- substrate-free HfO2 film with a thickness of 6 cation layers, cut parallel to the (010) plane of the polar Pca21 crystal, polar axis c, with 2 H2O taken up on each face per 26 Å² cell: one-shot HSE06 on r2SCAN+rVV10 orbitals and geometries (remark: not checked against measurements; sensitive to the arrangement of H; the k-mesh can miss a band edge) ionization energy averaged over both surfaces 8.11 eV, depth of the conduction band minimum below the vacuum level, averaged over both faces 1.73 eV, calculated bandgap energy (counting any surface states) 6.4 eV
- substrate-free ZrO2 film with a thickness of 4 cation layers, cut parallel to the (111) plane of the polar Pca21 crystal, polar axis c, bare: r2SCAN+rVV10 (remark: the same calculation in HSE06 missed its lab check; the k-mesh can miss a band edge) ionisation energy from the bulk band edge (polarisation's positive face) 6.89 eV, ionization energy from the bulk VBM at the negative polar surface 7.96 eV
- a free-standing (101) film of 8 cation layers cut from polar orthorhombic (Pca21) Hf0.5Zr0.5O2, polar axis c, Hf and Zr in alternate planes, with 1 × (NH2⁻ added on the positive face and H⁺ added on the negative face) per 37 Å² cell: r2SCAN+rVV10 (remark: not checked against measurements; sensitive to the arrangement of H; the k-mesh can miss a band edge) ionization potential of the positively poled surface 6.20 eV, E_vac − E_VBM at the negative polar surface 5.78 eV, EA (positive polar face) 2.15 eV, EA (negative polar face) 1.73 eV, calculated bandgap energy (counting any surface states) 4.1 eV